Calculated properties

Compound & Case & Method & Boron–bromine distance for the bond that the reaction forms [Å] & Bond order (Mayer) of the B–Br bond formed on going from reactants to products \\
\hline
ligand-transfer intermediate in the gas-phase reaction NbBr$_5$ + BCl$_3$ → NbBr$_4$Cl + BBrCl$_2$ & singlet, with both the reactant and the product bonds & ωB97X-D3(BJ) & 2.13 & 0.75 \\